We ran HSEsol on Cs2AgAlBr6 (Fm-3m) and found that its theoretical energy band gap is 2.27 eV.

When GaSc2N3 (Immm) (+1.2% axial strain in the [100] direction) is calculated with PET-OMat-S (machine-learned potential), the strain energy E_s is 1.759 meV per atom and the longitudinal stress in uniaxial tension (+) or compression (−) is 4.191 GPa.